Computed values

rev-vdW-DF2 predicts that an ordered monolayer of the phosphonic acid C11H26NO3P (R-PO(OH)2 → RPO3H* + H*, R = 11-aminoundecyl, H* on a surface anion) on bare SnO2(110) in the rutile structure (grafting density 4.66 molecules/nm², 2 per simulation cell) (remark: this kind of calculation missed its lab check; sensitive to the slab's thickness; such tilts were far too large; not every molecule is bonded to the surface; a proton has passed between the heads, so the equation gives their average form) has an average tilt of the tails away from the perpendicular to the surface of 36 degrees. rev-vdW-DF2 gives an ordered monolayer of the amine C18H39N (R-NH2 → RNH2*, R = octadecyl) on bare RuO2(110) (5.1 molecules per nm², 2 per cell) (remark: this kind of calculation missed its lab check; r2SCAN+rVV10's magnetism here may be an artefact; such tilts were far too large; without spin, though the layer may be magnetic) an average tilt of the tails away from the perpendicular to the surface of 25.5 degrees. rev-vdW-DF2 gives an ordered monolayer of the alcohol C12H26O (R-OH → RO* + H*, R = dodecyl, H* on a surface anion) on bare GeO2(110) in the rutile structure (grafting density 4.2 molecules/nm², 3 per simulation cell) (remark: this kind of calculation missed its lab check; sensitive to the slab's thickness; such tilts were far too large; protons moved, so the layer isn't quite the equation's product) an average tilt of the tails away from the perpendicular to the surface of 42.7 degrees. rev-vdW-DF2 gives an ordered monolayer of the carboxylic acid C11H5F17O2 (R-COOH → RCOO* + H*, R = 1H,1H,2H,2H-perfluorodecyl, H* on a surface anion) on bare TiO2(110) in the rutile structure (grafting density 2.09 molecules/nm², 2 per simulation cell) (remark: this kind of calculation missed its lab check; sensitive to the slab's thickness; such tilts were far too large) an average tilt of the tails away from the perpendicular to the surface of 61 degrees.